Crystal, Symmetry, System, Method, Remark, Result
CsMgH3, R-3m, "Na substitutional on Mg (site 1 of 2), dopant: Na, 16.7%", SOGGA11, -, total spin moment per cell 0.992 μB; maximum spin magnetic moment on a single atom 0.027 μB
Sr3Ga3Ge2TaO14, P321, "Fe substitutional on Ge, 1 of 4 replaced", AM05, -, total spin moment per cell 4 μB; maximum spin magnetic moment on a single atom 2.964 μB
wolframite-type ScNbO4, P2/c, "Gd substituting for Nb, 1 in 4", GGA-PBEsol, -, total spin moment per cell 5 μB; maximum spin magnetic moment on a single atom 6.571 μB
AlSeO4F, P-1, "neutral native F interstitial, 28-atom supercell", r²SCAN+D3(BJ)-ATM, -, total spin moment per cell 1 μB; maximum spin magnetic moment on a single atom 0.580 μB
wolframite-type NiMoO4, -, "Cu substitutional on Mo, 1 of 4 replaced", r²SCAN, "not the ground state; doubtful: the moment doesn't fit the electron count, so bands are partly filled on this k-mesh", total spin moment per cell 5.519 μB; maximum spin magnetic moment on a single atom 1.300 μB
Ag2SeO3, P21/c, "Sb substituting for Se, 1 in 8", GGA-PBEsol, doubtful: it relaxed to a cell whose proportions differ from the given one's by over 8%, total spin moment per cell 1 μB; maximum spin magnetic moment on a single atom 0.289 μB
NiF4, P-1, "Cl substituting for F (3-fold site), 1 in 28", rVV10, doubtful: it relaxed to a cell whose proportions differ from the given one's by over 8%, total spin moment per cell 14 μB; maximum spin magnetic moment on a single atom 1.687 μB
ordered YSc1.5In0.5N3, Pmm2, "neutral Y vacancy defect (site 1 of 2), 24-atom supercell", GGA-PBEsol, "doubtful: the moment doesn't fit the electron count, so bands are partly filled on this k-mesh", total spin moment per cell 0.892 μB; maximum spin magnetic moment on a single atom 0.125 μB
MgH6Cu3O6Cl2, P-3m1, "neutral O vacancy defect, 36-atom supercell", GGA-PBEsol, -, total spin moment per cell 4 μB; maximum spin magnetic moment on a single atom 0.632 μB
Ba2ZnO3, C2/c, "Y substitutional on Ba (site 1 of 2), 1 of 8 replaced", r²SCAN, -, total spin moment per cell 0.938 μB; maximum spin magnetic moment on a single atom 0.057 μB
MnCoPd6, P4/mmm, "neutral O interstitial, 32-atom cell", r²SCAN+rVV10, doubtful, total spin moment per cell 32.36 μB
3R-AgAlO2, -, "Cr substitutional on Ag, dopant: Cr, 25%", r²SCAN, -, total spin moment per cell 5 μB